DFT results

Crystal; Space group; System; Functional; Result
cubic SnNi6Y12; Im-3; neutral Sn antisite on the Ni site, 38-atom cell; AM05; N(E) within ~0.4 eV of E_F 0.848 states/eV per atom
orthorhombic Al4CrHf; Pmma; -; HSE; "N(E) within ~0.4 eV of E_F 0.339 states/eV per atom; spin polarization around the Fermi energy -27.71 %; maximum site-projected spin moment 2.534 μ_B"
Nb3Te; Pm-3n; Li substituting for Nb, 8.33% Li; HSE; N(E) within ~0.4 eV of E_F 0.445 states/eV per atom
hexagonal Mg9Si5; P63/m; Ag substituting for Mg (4-fold site), 1 in 18; r²SCAN; N(E) within ~0.4 eV of E_F 0.206 states/eV per atom